crystal & case & functional & remark & result \\
\hline
Si(100)-2×1 saturated with one OH and one H per dimer (OH groups aligned on one side of the row) & band of the Mo-Cl stretch of Cl bonded to Mo (mixed with the skeletal bend at Mo bonded to Cl and three O; one mode per cell) at the reacting site after the step O-H* + MoO2Cl2 → O-MoO2Cl* + HCl, 1.2 nm² surface cell & DFT (PBEsol) & the product may have lower forms & avg. bond length (stretching bonds) 2.283 angstrom \\
a-SiO2 with 4.1 surface OH sites per nm² & band of the Si-O stretch of OH bonded to Si (mixed with the motion of the slab's own bonds; the higher in wavenumber of 2 such; 2 modes per cell) at the reacting site after the step O-H* + SiMe3(NMe2) → O-SiMe2(NMe2)* + CH4, 1.5 nm² surface cell & rev-vdW-DF2 & one small patch, and a learned potential made the glass; the product may have lower forms & avg. bond length (stretching bonds) 1.617 angstrom \\
β-Si3N4(0001) with 6.0 NH2 and 6.0 NH per nm² & band of the N-H stretch of weakly hydrogen-bonded NH bonded to two Si (one mode per cell) at the reacting site before the step N-MoF5* + N2H4 → N-MoF4(NHNH2)* + HF (earlier: MoF6 binds at N-H and loses F as HF; one surface proton had also moved), 1.5 nm² cell & rev-vdW-DF2 & - & avg. bond length (stretching bonds) 1.034 angstrom \\
hydroxylated α-Al2O3(0001) with a bridging OH density of 15.3 nm⁻² & band of the C-H stretch of CH3 bonded to O (one mode per cell) at the reacting site after the step O-H* + Hf(OMe)4 → O-Hf(OMe)3* + MeOH, 1.4 nm² surface cell & r2SCAN+rVV10 & the product may have lower forms & avg. bond length (stretching bonds) 1.101 angstrom; bond-parallel Cartesian force constant k∥ between the two bonded atoms 27.3 eV/Å² \\
H-terminated Ge(100)-(2×1) (one H per dimer atom) & band of the antisymmetric C-H stretch of CH3 bonded to N (2 modes per cell) at the reacting site after the step Ge-H* + SiMe3(NMe2) → Ge-NMe2* + SiHMe3, 1.3 nm² surface cell & rev-vdW-DF2 & the product may have lower forms & avg. bond length (stretching bonds) 1.104 angstrom \\
AlN(10-10), with one NH2 on each top Al and one H on each top N & band of the Al-N stretch of NH2 bonded to Al (mixed with the motion of the slab's own bonds; 2 modes per cell) at the reacting site before the step N-H* + Hf(NEtMe)4 → N-Hf(NEtMe)3* + HNEtMe, 0.9 nm² cell & r2SCAN+rVV10 & - & avg. bond length (stretching bonds) 1.829 angstrom; bond-parallel Cartesian force constant k∥ between the two bonded atoms 15.4 eV/Å²; participation of the named motion in the band 71 % \\
hydroxylated monoclinic HfO2(-111), with 2.3 terminal OH and 2.3 bridging OH per nm² & band of the Hf-O stretch of OH bonded to Hf (mixed with the torsion of OH bonded to Hf; one mode per cell) at the reacting site before the step OH* + aniline → NHPh* + H2O, 1.3 nm² cell & r2SCAN+rVV10 & - & avg. bond length (stretching bonds) 2.037 angstrom; bond-parallel Cartesian force constant k∥ between the two bonded atoms 12.6 eV/Å²; participation of the named motion in the band 68 % \\